Simulation summary

When H2O adsorbed on a full inhibitor layer of (dimethylamino)trimethylsilane (bound by SiMe3(NMe2) + H* → SiC3H9* + C2H7N; 2.8 per nm²) on amorphous SiO2 with 4.1 OH per nm² (1.45 nm² cell, gas at 10 Pa) is calculated with transition-state theory on ωB97M-V//r2SCAN+rVV10 (remark: r2SCAN+rVV10 missed its lab check on layers' densities and losses; one patch of a glass that a learned potential made; the slab has a lower form), the lg θeq for molecular adsorption at 250 °C, with no reactions considered is -6.4.
We ran transition-state theory on r2SCAN+rVV10 on tricarbonyl(trimethylenemethane)ruthenium adsorbed on a full inhibitor layer of benzenethiol (bound by PhSH → C6H5* + S* + ½ H2; 1.9 per nm²) on clean (0001) surface of ruthenium (1.57 nm² supercell, gas pressure 10 Pa) (remark: not checked against measurements; it binds more strongly between the inhibitors; rates may be too high at low temperature; with estimated vibrations) and found that its lg θeq for molecular adsorption at 250 °C, with no reactions considered is -8.3.